{"formula": "WC-type NTa", "case": "neutral vacant nitrogen site (Va_N)", "xc": "DFT (r2SCAN)", "neutral vacancy formation energy E_f for the highest-electronegativity element [eV]": 5.26, "total magnetic moment difference (cell with one vacancy minus perfect cell) [Bohr magnetons]": 0.00}